DFT results

* ordered Sn$_{0.5}$Ge$_{0.5}$Pb$_{2}$ [P3m1]: GGA-PBEsol volume 36.9 Å³ per atom
* K$_{3}$SbO$_{4}$ [P$\bar{4}$3n], -3% (001) biaxial strain: GGA-PBEsol volume 19.6 Å³ per atom
* InCs$_{2}$Cl$_{5}$ [P4/mmm]: vdW-DF2 volume 37.3 Å³ per atom
* W3Mo4 [I4/mmm]: MACE-MPA-0 (machine-learned potential) volume 15.8 Å³ per atom